Calculated properties

Task: estimate the r2SCAN meta-GGA result for Ba2WO5 in Pnma.
Answer: density 7.29 g/cc, energy relative to the most stable decomposition products -23 meV/atom and atomization energy per atom 6.23 eV per atom

Task: estimate the r2SCAN meta-GGA result for Ag7CuMnGa7O8S8 in P1.
Answer: density 4.93 g/cc, energy relative to the most stable decomposition products 122 meV/atom and atomization energy per atom 3.92 eV per atom

Task: estimate the r2SCAN meta-GGA result for ScGa3Al2 in P4/mmm.
Answer: elastic shear modulus 18 GPa and Young's modulus (Y) 50 GPa

Task: estimate the HSE06 hybrid DFT result for Ca3CdO4 in Cmmm.
Answer: HSE06 minimum same-k energy spacing from the lowest conduction band to the next near the conduction band minimum (up to 5 eV) 1.66 eV

Q: What does r2SCAN meta-GGA give for the (101) surface of RhSb in Pnma?
A: The surface energy γ is 1.0 J m⁻².

Q: What does r2SCAN+rVV10 give for LiB38N38 in P-3 (remark: the magnetic order is undecided)?
A: The net magnetization is 0.0 μB per atom.

Q: What does r2SCAN meta-GGA give for Cu3Sb in P63/mmc?
A: The incompressibility is 110 GPa.

Task: estimate the r2SCAN meta-GGA result for the (10-14) surface plane of CaTbPd2P2 in P63/mmc.
Answer: surface energy γ 1.1 J m⁻²